Q: What does LAK on r2SCAN geometries give for an O atom (bonded to 1 In, 1 Ga and 2 Zn; 3.49 Å from the defect) at interstitial H (charge +1; as a hydroxyl; nearest metals Zn at 2.3 Å, Zn at 2.5 Å, In at 2.7 Å, Ga at 2.9 Å and Ga at 3.0 Å) in amorphous In-Ga-Zn oxide (In:Ga:Zn = 2:2:1) (remark: such values missed their lab check; a learned potential made the glass; includes a lasting rearrangement of the glass)?
A: The ¹⁷O quadrupolar coupling constant C_Q is -2.21 MHz.